Simulation summary

Q: What does HSE give for Ir1 Pt1 W2(110) (space group P4/mmm) (3.9 Å thick)?
A: The calculated band gap is 0.00 eV.

Q: What does HISS give for Ge2 La3 Ni3(010) (space group Cmcm) (10.3 Å thick)?
A: The calculated band gap is 0.00 eV.

Q: What does HSE give for Pd1 Sn1 Zr1 (space group Pnma)?
A: The calculated band gap is 0.00 eV.

Task: estimate the HSE result for the (110) surface of NbWMo2 (space group F-43m) (6.7 Å film).
Answer: calculated band gap 0.00 eV

Task: estimate the HSE result for Ag2Te3S (space group Cc).
Answer: calculated band gap 0.00 eV

Q: What does HSE give for As2 Hf1 Mg1(11-20) (space group R3m) (7.6 Å thick)?
A: The calculated band gap is 0.49 eV.

Q: What does HSEsol give for Hg2InSe (space group C2/m)?
A: The calculated band gap is 0.00 eV.

Q: What does HSE give for a (11-20) thin film of Ba1 O6 Rh1 Te1 (thickness: approx. 8 Å, indexing: ordered cell, substitution: S for outermost O)?
A: The calculated band gap is 0.00 eV.

Q: What does HISS give for the (11-20) surface of PtAg2Cu3 (space group R3m) (8.1 Å film)?
A: The calculated band gap is 0.00 eV.

Q: What does HSE give for Fe1 Pt2(001) (space group I4/mmm) (11.3 Å thick)?
A: The calculated band gap is 0.00 eV.

Q: What does HSE give for a 2D form of Ca2 I6 Mn1 (space group P-31m) (N = 2 layers)?
A: The calculated band gap is 4.17 eV.

Task: estimate the HSE result for Cr3 W1 (space group Fm-3m).
Answer: calculated band gap 0.00 eV

Task: estimate the HSE result for a (001) thin film of Cr1 W1 (~12 Å thick, outermost W replaced by Ta).
Answer: calculated band gap 0.00 eV

Q: What does DD-PBE0 give for LiYBr4 (space group P2/m)?
A: The calculated band gap is 5.37 eV.

Q: What does LAK give for ordered Si0.5Sn0.5(001) (space group P4_322) (H-terminated 5.9 Å slab)?
A: The calculated band gap is 2.30 eV.

Task: estimate the LDA result for Ru3 Ta2 (space group I4/mmm).
Answer: calculated band gap 0.00 eV

Task: estimate the HSE result for As1 Co1 Ni1 (space group Pnma).
Answer: calculated band gap 0.00 eV

Q: What does HSE give for Co1 Fe3 Ni1(110) (space group P4mm) (5.2 Å thick)?
A: The calculated band gap is 0.00 eV.

Task: estimate the HSE result for a (110) thin film of Cu2 In1 Zr1 (~9 Å thick, outermost Cu replaced by Co).
Answer: calculated band gap 0.00 eV

Task: estimate the BEEF-vdW result for a (001) thin film of Bi1 Ni1 Se1 (~9 Å thick, outermost Bi replaced by As).
Answer: calculated band gap 0.00 eV

Q: What does HSE give for As1 Rh1 Sc1(10-10) (space group P-62m) (11.4 Å thick)?
A: The calculated band gap is 0.00 eV.

Q: What does BEEF-vdW give for Sn2 Te5(010) (space group C2/m) (10.7 Å thick)?
A: The calculated band gap is 0.45 eV.

Q: What does HSE give for Ag3 P1 Te4 (space group Pmn2_1)?
A: The calculated band gap is 0.77 eV.

Task: estimate the HSE result for Ru1 Si2 Ta2 (space group C2/m).
Answer: calculated band gap 0.00 eV

Task: estimate the HSE result for Ag1 Ba1 O2 (space group Cmmm).
Answer: calculated band gap 0.00 eV

Task: estimate the LDA result for Ca2 N3 P1(001) (space group Cmce) (16.8 Å thick).
Answer: calculated band gap 2.54 eV

Q: What does HSE give for Hg1 I1 Sb1 Te1(010) (space group Cm) (6.4 Å thick)?
A: The calculated band gap is 1.50 eV.

Q: What does HLE17 give for a 2D form of As1 S1 Si1 (space group P-1) (1 monolayer)?
A: The calculated band gap is 2.31 eV.

Q: What does MVS give for Au2 Co1 La5(010) (space group Pbam) (18.6 Å thick)?
A: The calculated band gap is 0.00 eV.

Task: estimate the SG4 result for Ag1 Au3 Pd4 Zn2 (space group Amm2).
Answer: calculated band gap 0.00 eV

Q: What does HSEsol give for Fe1 Ni5(010) (space group Cmmm) (5.2 Å thick)?
A: The calculated band gap is 0.00 eV.

Q: What does GGA-PBEsol give for the (10-10) surface of Ni2Cu7 (space group P-31m) (15.0 Å film)?
A: The calculated band gap is 0.00 eV.